{"formula": "Fe6Sn2GeSi3", "sg": "P-6m2", "xc": "WC", "magnetization M [μB per atom]": 0.5}
{"formula": "hcp nickel(11-20) surface", "sg": "P6_3/mmc", "case": "7.5 Å film", "xc": "PBE", "magnetization M [μB per atom]": 0.7}
{"formula": "iron diantimonide (FeSb2)", "case": "(010) film, about 10 Å thick, with P for the outermost Sb", "xc": "revPBE", "magnetization M [μB per atom]": 0.2}
{"formula": "CoPtNi(010) surface", "sg": "Imm2", "case": "7.2 Å film", "xc": "PBEsol", "magnetization M [μB per atom]": 1.0}
{"formula": "Mn2ZnAl", "sg": "P4/mmm", "xc": "PBEsol", "magnetization M [μB per atom]": 1.3}
{"formula": "chromium sulfur bromide (CrSBr)", "sg": "Pmmn", "case": "sheet, 1 layer", "xc": "HSE06", "magnetization M [μB per atom]": 1.0}
{"formula": "Ti2CrN3", "sg": "C2/m", "xc": "TPSS", "magnetization M [μB per atom]": 0.3}
{"formula": "NdMn2Si2(100) surface", "sg": "I4/mmm", "case": "3.9 Å film", "xc": "PBEsol", "magnetization M [μB per atom]": 1.8}